Calculated properties

Formula & Symmetry & Case & lab value & Method & Remark & Result \\
\hline
O7ScTi2Y & C2 & - & - & SevenNet-l3i5 (machine-learned potential) & - & softest optical mode frequency at q = 0 (negative if unstable) 107.2 1/cm \\
Al4As3Sb & Pmm2 & -2.4% biaxial strain in the (100) plane, other dimensions held & - & PET-MAD-S 1.6 (machine-learned potential) & - & softest optical mode frequency at q = 0 (negative if unstable) 66.24 1/cm \\
CdMnS2 & P3m1 & on the lattice of CdMnSe2 & - & PBE & - & softest optical mode frequency at q = 0 (negative if unstable) 63.40 1/cm \\
wurtzite LiF & P63mc & - & - & PET-OMat-S (machine-learned potential) & - & softest optical mode frequency at q = 0 (negative if unstable) 136.3 1/cm \\
WMoO4 & P-6m2 & - & - & PET-OMat-S+D3(BJ) (machine-learned potential) & - & softest optical mode frequency at q = 0 (negative if unstable) 22.25 1/cm \\
BaCd2P2 & P-3m1 & +1% biaxial strain in the (11-20) plane, other dimensions held & - & PBE & - & softest optical mode frequency at q = 0 (negative if unstable) 65.16 1/cm \\
2H-Ge & - & - & - & PBE+D3(BJ) & - & softest optical mode frequency at q = 0 (negative if unstable) 49.64 1/cm \\
ClNi2P & P-4m2 & - & - & SevenNet-0 (machine-learned potential) & doubtful: it relaxed to a cell whose proportions differ from the given one's by over 8% & softest optical mode frequency at q = 0 (negative if unstable) 111.4 1/cm \\
ClNPt2 & P-4m2 & +1.6% biaxial strain in the (001) plane & - & LAK & - & softest optical mode frequency at q = 0 (negative if unstable) 97.93 1/cm \\
PdPt3S3Te & Pm & - & - & MACE-MPA-0 (machine-learned potential) & - & softest optical mode frequency at q = 0 (negative if unstable) 40.50 1/cm \\
O5WZr & I4mm & - & - & PET-OMAD-S (machine-learned potential) & - & softest optical mode frequency at q = 0 (negative if unstable) -163.9 1/cm \\
Al2TeSe & R3m & - & - & vdW-DF-C09 & - & softest optical mode frequency at q = 0 (negative if unstable) 57.17 1/cm \\
HfO4V & I-4m2 & - & - & PET-OMat-S (machine-learned potential) & - & softest optical mode frequency at q = 0 (negative if unstable) -132.1 1/cm \\
Cd2SeTe & P3m1 & - & - & PET-MAD-S 1.6 (machine-learned potential) & - & softest optical mode frequency at q = 0 (negative if unstable) 31.24 1/cm \\
CdCoF4 & Cmmm & - & - & PET-OMat-S (machine-learned potential) & - & softest optical mode frequency at q = 0 (negative if unstable) 38.85 1/cm \\
O4SiTi & Cmmm & -1% biaxial strain in the (001) plane & - & rigid-ion Morse (force field) & - & softest optical mode frequency at q = 0 (negative if unstable) -64.05 1/cm \\
As3Ga3InSb & Cm & - & - & GFN1-xTB (tight binding) & - & softest optical mode frequency at q = 0 (negative if unstable) 22.31 1/cm \\
GeSi7 & P-4m2 & - & - & PBE & - & softest optical mode frequency at q = 0 (negative if unstable) 101.8 1/cm \\
4H-ZnS & P63mc & +1.6% biaxial strain in the (0001) plane, other dimensions held & unstrained ZnS (cubic, F-43m): refractive index 2.3 (at 1060 nm, 298 K); unstrained ZnS (phase not stated): electronic permittivity 5.13 (single crystal, square of refractive index extrapolated to long wavelength, prism refraction) & PBE & - & softest optical mode frequency at q = 0 (negative if unstable) 55.24 1/cm; average ε∞ 5.990; long-wavelength refractive index n∞ averaged over polarisation directions 2.447 \\
LaPd2Si3 & P6/mmm & - & - & r2SCAN & - & softest optical mode frequency at q = 0 (negative if unstable) 36.95 1/cm \\
AgAsINi & R3m & - & - & PET-OMat-S (machine-learned potential) & - & softest optical mode frequency at q = 0 (negative if unstable) 53.26 1/cm \\
As3Ga2In & I-4m2 & - & - & GFN1-xTB (tight binding) & - & softest optical mode frequency at q = 0 (negative if unstable) 34.93 1/cm \\
Si7Sn & P-43m & +0.5% uniaxial strain along [110] & - & PET-OMat-S (machine-learned potential) & - & softest optical mode frequency at q = 0 (negative if unstable) 98.30 1/cm \\
CuNa2NbO4 & P-6m2 & - & - & MACE-MPA-0 (machine-learned potential) & - & softest optical mode frequency at q = 0 (negative if unstable) -54.04 1/cm \\
SrHfO3 & Imma & - & - & PBEsol & - & softest optical mode frequency at q = 0 (negative if unstable) 72.48 1/cm; average ε∞ 4.435; long-wavelength refractive index n∞ averaged over polarisation directions 2.106 \\
fluorite-type Al2Cu & - & at 10 GPa & - & EAM (force field) & - & softest optical mode frequency at q = 0 (negative if unstable) 264.2 1/cm \\
NiPtRu2 & P2/m & - & - & MACE-MPA-0 (machine-learned potential) & - & softest optical mode frequency at q = 0 (negative if unstable) 66.45 1/cm \\
Al3As6BGa2 & P3m1 & - & - & PET-OMAD-S (machine-learned potential) & - & softest optical mode frequency at q = 0 (negative if unstable) 39.24 1/cm \\
I2Na4Se2Sr & P4/mmm & - & - & PBEsol & - & softest optical mode frequency at q = 0 (negative if unstable) -28.23 1/cm \\
MoN2W & P-6m2 & -1% biaxial strain in the (0001) plane & - & PET-MAD-S 1.6 (machine-learned potential) & - & softest optical mode frequency at q = 0 (negative if unstable) 97.78 1/cm \\
tetragonal CsO2 & - & - & - & r2SCAN & - & softest optical mode frequency at q = 0 (negative if unstable) 135.5 1/cm \\
Si5Sn & Imm2 & - & - & PET-OMAD-S (machine-learned potential) & - & softest optical mode frequency at q = 0 (negative if unstable) 80.90 1/cm \\